Calculated properties

* amorphous InGaZnO₄ with a low mass density of 4.75 g cm⁻³, O atom (neighbours Ga at 1.86 Å (which has 4 O), Ga at 1.86 Å (3 O), In at 2.11 Å (5 O); 2.97 Å from the defect) at interstitial H (charge -1; as H on metal; nearest metals Ga at 1.5 Å and In at 3.3 Å): r2SCAN meta-GGA (remark: such values missed their lab check; a learned potential made the glass; usually not the lowest form at this charge) NQCC C_Q for ¹⁷O 4.88 MHz, asymmetry parameter η of the electric field gradient tensor 0.21